Q: What does r2SCAN+rVV10 with HSE06 band edges give for nitrogen incorporated on the oxygen sublattice (N_O) in C4H4CaO6 in C2/c (8f site at (0.05, 0.34, 0.99))?
A: The ZPL (e⁻ capture at q = 0) is 3.97 eV, the reorganization energy for electron capture by the q = 0 defect is 1.98 eV, the ⟨ħω⟩ (e⁻ capture, initial q = 0) is 105 meV, the Huang–Rhys factor (lower bound) for electron capture in the 0 charge state is 18.9, the classical nonradiative multiphonon (NMP) barrier for electron capture in charge state 0 is 0.50 eV and the peak photon energy emitted if electron capture by the 0 charge state is radiative is 1.99 eV.

Q: What does r2SCAN with HSE06 band edges give for Ba on Mg's site in Ba2Mg(BO3)2 in R-3m (remark: further charges may be stable)?
A: The ZPL for capture of a valence-band hole (initial charge state -1) is 5.61 eV, the lattice reorganization energy λ (h⁺ capture, initial q = -1) is 1.05 eV, the mean phonon energy Eph for capture of a hole by the -1 charge state is 58 meV, the classical activation barrier to radiationless hole capture at a centre of charge -1 is 4.92 eV, the emission peak energy for radiative hole capture in charge state -1 is 4.55 eV and the luminescence band width at 300 K for capture of a hole by the defect with charge -1 is 0.65 eV.

Q: What does r2SCAN with HSE06 band edges give for erbium incorporated on the strontium sublattice (Er_Sr) in SrGa2As2O7 in R32 (remark: The perfect crystal gains by a distortion that a defect or a carrier set off in another calculation, so it is probably unstable at 0 K, and these numbers are for the undistorted form)?
A: The ZPL for capture of a valence-band hole (initial charge state 0) is 3.07 eV, the lattice reorganization energy λ (h⁺ capture, initial q = 0) is 2.15 eV, the mean phonon energy Eph for capture of a hole by the 0 charge state is 36 meV, the lower bound on the Huang–Rhys factor S for hole capture in charge state 0 is 58.9, the classical activation barrier to radiationless hole capture at a centre of charge 0 is 0.10 eV and the emission peak energy for radiative hole capture in charge state 0 is 0.92 eV.

Q: What does r2SCAN with HSE06 band edges give for a nitrogen self-interstitial (N_i) in orthorhombic ZnGeN2 in Pna21?
A: The ZPL for capture of a valence-band hole (initial charge state 0) is 1.64 eV, the lattice reorganization energy λ (h⁺ capture, initial q = 0) is 0.64 eV, the mean phonon energy Eph for capture of a hole by the 0 charge state is 101 meV, the lower bound on the Huang–Rhys factor S for hole capture in charge state 0 is 6.3, the classical activation barrier to radiationless hole capture at a centre of charge 0 is 0.40 eV and the emission peak energy for radiative hole capture in charge state 0 is 1.00 eV.